HISS gives H<sub>6</sub>NaOsY (#216) (at 8 GPa) a calculated smallest direct gap of 4.954 eV.
MS0 predicts that TaRuNiCu (Pmmm) (-2.4% biaxial strain in the (001) plane) has a calculated band gap of 0.00 eV.
RS-DDH predicts that Sn2O3 (P21/c) (-0.75% biaxial strain in the (001) plane) has a calculated smallest direct gap of 2.537 eV.
BEEF-vdW predicts that AlTi<sub>3</sub>W<sub>2</sub> (#123) has a density of states within about 0.2 eV of the Fermi level of 0.982 states/eV per atom.